OTa₆ (C2/m, No. 12) by r2SCAN => volumetric mass density 16.09 g/cm3, ΔE vs. competing phases 10 meV atom⁻¹, cohesive energy 7.79 eV per atom, density of states at the Fermi energy 0.52 per eV per atom
PbTe2 (R-3m) by optB86b-vdW => volumetric mass density 7.77 g/cm3, ΔE vs. competing phases 241 meV atom⁻¹, density of states at the Fermi energy 1.02 per eV per atom
Ba₃Mn₂O₈ (R3̄m, No. 166) by r2SCAN => volumetric mass density 5.34 g/cm3, ΔE vs. competing phases -62 meV atom⁻¹, cohesive energy 5.28 eV per atom [experimental value: density = 5.25 g/cm³]
MgTe (F4̄3m, No. 216) by r²SCAN+rVV10 => volumetric mass density 3.77 g/cm3, ΔE vs. competing phases -494 meV atom⁻¹, cohesive energy 3.18 eV per atom [experimental value: MgTe (phase not stated): density = 3.86 g/cm³, cohesive energy = 571 kJ/mol (heats of formation)]
S₈Zr₂₁ (I4/m, No. 87) by r2SCAN => volumetric mass density 6.28 g/cm3, ΔE vs. competing phases 12 meV atom⁻¹, cohesive energy 5.96 eV per atom, density of states at the Fermi energy 0.72 per eV per atom
Cs6SiS4 (P63mc) by PBEsol => volumetric mass density 3.74 g/cm3, ΔE vs. competing phases 148 meV atom⁻¹, density of states at the Fermi energy 0.46 per eV per atom
CTh₂ (Fd3̄m, No. 227) by r2SCAN => volumetric mass density 10.53 g/cm3, ΔE vs. competing phases 51 meV atom⁻¹, cohesive energy 6.75 eV per atom, density of states at the Fermi energy 0.84 per eV per atom
Na₂Ni₇O₁₄ (P1̄, No. 2) by r²SCAN+U => volumetric mass density 4.23 g/cm3, ΔE vs. competing phases 47 meV atom⁻¹